r²SCAN gives YbZr2Ru3 (P4/mmm) an energy of formation of -0.55 eV/atom. r2SCAN+rVV10 gives LiRuCl6 (C2/m) an energy of formation of -1.03 eV/atom. r2SCAN+U gives RbTl2Cu2F7 (I4/mmm) an energy of formation of -2.11 eV/atom. r2SCAN+rVV10 predicts that NaSrBr2Cl (Cmcm) has an energy of formation of -2.32 eV/atom. r2SCAN+U gives RaYCuFeO5 (P4mm) an energy of formation of -2.44 eV/atom. r²SCAN predicts that Ag5Cl2F3 (C2/m) has an energy of formation of -0.95 eV/atom. r²SCAN gives Ni3Ga (Pm-3m) an energy of formation of -0.28 eV/atom. r2SCAN+rVV10 gives TlSrSbI6 (P312) an energy of formation of -0.93 eV/atom. r2SCAN+rVV10 gives RbK2BiCl6 (R3) an energy of formation of -1.88 eV/atom. r2SCAN+U+rVV10 gives Ni5CoBr12 (C2/m) an energy of formation of -0.67 eV/atom. r²SCAN gives Zr4IrAu (P4/mmm) an energy of formation of -0.55 eV/atom. r²SCAN predicts that RhCuSi (P4/nmm) has an energy of formation of -0.53 eV/atom.